Simulation summary

| Compound | Method | Remark | Transition-state energy relative to the separately adsorbed reactants [eV] |
|---|---|---|---|
| *CH3N(C)CH2 + *O → *CH3N(C)CH + *OH on Ru(0001) | optB88-vdW//rev-vdW-DF2 | the same calculation in rev-vdW-DF2 missed its lab check | 1.65 |
| the reaction CHCHCHCHCC* + O* → CHCCHCHCC* + OH* on Mo(110) | rev-vdW-DF2 | this method missed its lab check; a lower path, on which other bonds change too, may exist | 1.68 |